OFR2 run on Nb6CN2 in No. 149, As at the N position (site 2 of 2), 1 of 6 replaced (remark: doubtful: it includes the strain energy of another functional's geometry) finished: energy of substitution = 4.82 eV
HSE06 hybrid DFT run on MgSc4C2S in P-6m2 (remark: doubtful: it includes the strain energy of another functional's geometry) finished: formation energy per atom = -0.99 eV atom⁻¹
r2SCAN meta-GGA run on MgPt5P in P4/mmm finished: cell parameter a = 3.909 Å, unit cell dimension c = 6.961 Å
PET-OMat-S (machine-learned potential) run on SrCa2In2As4 in C2/m finished: isotropic aggregate VS = 2.194 km s⁻¹, θD from the mean sound velocity = 233.8 K
DFT (PBEsol) run on AgHg2AlS4 in No. 121 finished: mean atomic volume = 22.9 Å³ per atom
HSE06 hybrid DFT run on (11-20) Mg2Zn3S3Te2 surface in No. 160, 6.1-Å-thick slab finished: average nearest-neighbour interatomic distance = 2.376 Å, film thickness measured between the outermost atomic centers = 4.809 Å, shortest interatomic distance d_min = 2.253 Å
HSE06 hybrid DFT run on Al6Ge5 in No. 167, Pd at the Al position, 1 of 24 replaced finished: computed largest energy gap near the Fermi level = 0.214 eV, computed HOMO-LUMO gap = 0.000 eV
r2SCAN meta-GGA run on Pb5STe4 in C2/m, neutral Cu interstitial, 30-atom cell finished: computed largest energy gap near the Fermi level = 0.882 eV, computed HOMO-LUMO gap = 0.000 eV
HSE06+D3(BJ) run on Sn3GeSSe7 in No. 156, Bi at the Se position (site 6 of 7), 1 of 21 replaced finished: computed HOMO-LUMO gap = 0.000 eV
PET-OMat-S (machine-learned potential) run on Au8Ag in No. 139 finished: formation energy per atom = -0.03 eV atom⁻¹
WC run on Ruddlesden-Popper Ba2ZrO4 in I4/mmm, Ag substituting for Zr, 1 in 5 finished: net μ_spin per cell = 1 μB, largest single-site spin moment (m_max) = 0.317 μB
r2SCAN meta-GGA run on D022 NbPd3 in I4/mmm, Ga substituting for Nb, 1 in 9 finished: energy of substitution = -0.01 eV
DFT (PBEsol) run on TiV2MoN4 in P3m1, neutral Ti vacancy, 32-atom cell, from the pure elements finished: ΔEf = 3.33 eV
r2SCAN meta-GGA run on GeSi6C6Sn in No. 8, neutral interstitial Sn, cell size N_atoms = 28 finished: largest displacement magnitude among host-lattice atoms = 1.683 Å
GAM run on ScInAl2N4 in No. 166 finished: formation energy per atom = -0.22 eV atom⁻¹
r²SCAN+D4 run on Mg2Cd3S5 in R-3m finished: mean atomic volume = 19.0 Å³ per atom
HSE06 hybrid DFT run on (010) TlInTiF6 surface in No. 8, 9.1-Å-thick slab finished: E_vac − E_CBM = 3.15 eV
HSE06 hybrid DFT run on (11-20) KScO2 surface in No. 194, 6.4-Å-thick slab finished: E_vac − E_CBM = 0.73 eV
r2SCAN meta-GGA run on SrIrIn2, film with its surfaces parallel to the (001) planes, roughly 8 Å in thickness, outermost In sites occupied by Ga finished: near-Fermi-level density of states (DOS, window half-width ≈ 0.2 eV) = 0.426 states/eV per atom
HSE06 hybrid DFT run on SrPuO4 in No. 166, Nb at the Pu position, 1 of 4 replaced finished: net μ_spin per cell = 5 μB, largest single-site spin moment (m_max) = 2.584 μB
PBEsol+D3(BJ) run on RbPO3 in P21/c, (100) surface, 11.9 Å film finished: computed Eg^dir = 4.903 eV
r²SCAN+rVV10 run on (110) V4W3Cr surface in No. 123, 8.5-Å-thick slab finished: surface energy per unit area = 3.39 J/m²
r²SCAN+SOC run on Au2CuIn2Sn in No. 115, Al at the In position (4-fold site), 1 of 8 replaced finished: near-Fermi-level density of states (DOS, window half-width ≈ 0.4 eV) = 0.357 states/eV per atom
BEEF-vdW run on (11-20) LaPt4CuGa2 surface in No. 166, 10.6-Å-thick slab finished: electron work function = 4.61 eV